Calculated properties

DFT-r2SCAN run on Ba4SrGa5Sn (space group #187), (10-11) face, top layer BaGa, then BaSr finished: workfunction = 2.23 eV
r²SCAN+rVV10 with HSE06 band edges run on BaPtCl6 (space group #15), Na(Ba), in equilibrium with the host's decomposition products (remark: further charges may be stable) finished: formation energy in the 0 charge state with the Fermi level at the valence band maximum = 1.61 eV, formation energy in the -1 charge state with the Fermi level at the valence band maximum = 2.67 eV
DFT-r2SCAN run on K2Sn(NH2)6 (space group #148), (10-11) face, top layer H, then NH2 finished: surface energy σ = 0.11 J m⁻²
DFT-r2SCAN run on SrCu(SeO3)2 (space group #15), (100) face, top layer O, then Se finished: offset of occupied surface levels above the VB edge = 0.16 eV, tensile surface stress τ averaged over in-plane directions = 0.5 N/m
r²SCAN with HSE06 band edges run on ordered MgSe0.2S0.8 (space group #139), Cl(S), Wyckoff position 4e at (0, 0, 0.1) finished: (+/0) charge transition level above the VBM = 3.50 eV, (+/0) charge transition level below the CBM = 0.02 eV
r²SCAN with HSE06 band edges run on SrCa3O4 (space group Pm-3m), Ca vacancy, in the growth that favours it most finished: formation energy in the +1 charge state with the Fermi level at the valence band maximum = 3.55 eV, formation energy in the -1 charge state with the Fermi level at the valence band maximum = 3.91 eV, formation energy in the -2 charge state with the Fermi level at the valence band maximum = 5.07 eV
r²SCAN+rVV10 with HSE06 band edges run on Sr3AlSb3 (space group Cmce), Sb on Al's site, in the growth that favours it most finished: defect formation enthalpy with the Fermi energy at midgap = 1.49 eV
DFT-r2SCAN run on Mg6GaO8 (space group #225), V(O)^{×}, Wyckoff position 24e at (0.23, 0, 0), O-rich limit finished: energy of formation with atoms fixed at their unrelaxed positions = 2.55 eV, ΔM_tot = -2 μ_B